When ThCuKSe₃ in No. 63 is calculated with r2SCAN+rVV10, the effective mass of holes in the a direction is 0.52 m_e, the hole mass parallel to the c-axis is 2.2 m_e and the hole mass along the b-axis is 17 m_e. We ran r2SCAN+U on MoSrAsO₆ in No. 149 and found that its ab-plane hole mass is 2.8 m_e and its hole mass parallel to the c-axis is 8.7 m_e. We ran r2SCAN+rVV10 on Cs₂Hg₃I₈·H₂O in No. 8 and found that its effective hole mass along a direction 9° from the a axis is 1.3 m_e, its hole mass along the b-axis is 1.8 m_e and its hole effective mass at 9° from the normal to the ab plane is 3.4 m_e. We ran r2SCAN+rVV10 on GaSe₂ in No. 2 and found that its m* of holes at 31° from the normal to (100) is 1.2 m_e, its hole effective mass at 18° from [11̄0] is 2.8 m_e and its effective mass of holes at 5° to the c-axis is 8.8 m_e. When SnCu₂TlBr₈ in No. 2 is calculated with r2SCAN+rVV10, the hole effective mass along [011] is 2.6 m_e and the m_h* normal to the bc plane is 16 m_e. When RuSrNaO₄ in No. 107 is calculated with r2SCAN, the ab-plane hole mass is 2.4 m_e and the hole mass parallel to the c-axis is 3.3 m_e. We ran r2SCAN+rVV10 on RbCdRuBr6 in C2 and found that its effective mass of holes at 2° to the c-axis is 4.4 m_e, its hole mass along the b-axis is 11 m_e and its m* of holes at 2° from the normal to (100) is 14 m_e. We ran r2SCAN on HfCu₂Sr₂Se₅ in No. 12 and found that its hole mass along the b-axis is 0.37 m_e, its hole mass parallel to the c-axis is 1.1 m_e and its m_h* normal to the bc plane is 1.7 m_e. We ran r2SCAN on scheelite-type BaWO4 in I41/a and found that its ab-plane hole mass is 3.6 m_e and its hole mass parallel to the c-axis is 9.3 m_e. We ran r2SCAN on RuPuCsO₆ in No. 2 and found that its effective mass of holes at 4° to the c-axis is 0.54 m_e and its m* of holes at 23° from the normal to (100) is 9.7 m_e. When Ag₆SbAsS₆ in No. 146 is calculated with r2SCAN, the ab-plane hole mass is 0.46 m_e and the hole mass parallel to the c-axis is 1.1 m_e. When C₄H₅N₃I₂ in No. 2 is calculated with r2SCAN+rVV10, the hole effective mass at 10° from [101̄] is 1.9 m_e, the m_h* (19° from b) is 6.0 m_e and the hole effective mass at 13° from [11̄1] is 19 m_e. We ran r2SCAN on Lu₂SrO₄ in No. 63 and found that its hole mass parallel to the c-axis is 0.94 m_e, its effective mass of holes in the a direction is 7.8 m_e and its hole mass along the b-axis is 8.2 m_e. When GaAgI₃Br in No. 1 is calculated with r2SCAN+rVV10, the hole effective mass at 11° from [111] is 1.1 m_e, the hole effective mass at 21° from [111̄] is 1.6 m_e and the hole effective mass at 22° from [11̄0] is 2.6 m_e. When C4H12Cl4N2Pt in Cmce is calculated with r2SCAN+rVV10, the effective mass of holes in the a direction is 6.7 m_e and the hole mass parallel to the c-axis is 8.3 m_e. We ran r2SCAN on Ag₃LaF₆ in No. 14 and found that its effective mass of holes at 3° to the c-axis is 3.4 m_e, its hole mass along the b-axis is 5.0 m_e and its m* of holes at 3° from the normal to (100) is 22 m_e. We ran r2SCAN+U on HgCoV2O7 in C2 and found that its hole effective mass at 2° from the normal to the ab plane is 3.9 m_e, its hole mass along the b-axis is 3.9 m_e and its effective hole mass along a direction 2° from the a axis is 8.1 m_e. We ran r2SCAN on MoNa₃O₃N in No. 31 and found that its hole mass parallel to the c-axis is 5.8 m_e, its effective mass of holes in the a direction is 12 m_e and its hole mass along the b-axis is 21 m_e. When Hg₃KF₇ in No. 12 is calculated with r2SCAN, the hole effective mass at 5° from [101] is 2.1 m_e, the hole mass along the b-axis is 5.0 m_e and the hole effective mass at 8° from [101̄] is 10 m_e. When Ru₂PtO₆ in No. 164 is calculated with r2SCAN, the ab-plane hole mass is 3.8 m_e and the hole mass parallel to the c-axis is 1.3 m_e. When Cs2AgAlAs2 in Ibam is calculated with r2SCAN+rVV10, the hole mass parallel to the c-axis is 0.49 m_e, the effective mass of holes in the a direction is 0.69 m_e and the hole mass along the b-axis is 4.6 m_e. We ran r2SCAN on Fr2PdC2 in P-3m1 and found that its ab-plane hole mass is 16 m_e and its hole mass parallel to the c-axis is 0.27 m_e. When Cd₂PbK₂Te₄ in No. 12 is calculated with r2SCAN+rVV10, the hole mass along the b-axis is 0.35 m_e, the effective mass of holes at 2° to the c-axis is 0.54 m_e and the m* of holes at 2° from the normal to (100) is 16 m_e. When Pd₃Nb₂Se₈ in No. 55 is calculated with r2SCAN, the hole mass along the b-axis is 1.3 m_e, the hole mass parallel to the c-axis is 1.8 m_e and the effective mass of holes in the a direction is 1.9 m_e.